Calculated properties

When 21R-silicon carbide (+2.25% shear, axes [0001] and [1-100]) is calculated with PET-OMAD-S (machine-learned potential), the strain energy is 2.534 meV per atom and the τ is 3.456 GPa.
We ran PET-OMat-S (machine-learned potential) on copper iron selenide (P3m1, trigonal) and found that its ΔEf is -0.10 eV per atom.